First-principles data

Q: What does r2SCAN+U give for AlTi2O5 (space group Cmcm)?
A: The volume is 10.9 Å³ per atom.

Task: estimate the r²SCAN result for LaNiAuAl2 (space group P4/nmm).
Answer: volume 19.3 Å³ per atom